Calculated properties

With SevenNet-l3i5 (machine-learned potential), we obtain for the (11-20) surface of TlGaPAs in R3m (4.1 Å film) a surface energy γ of 0.34 J/m².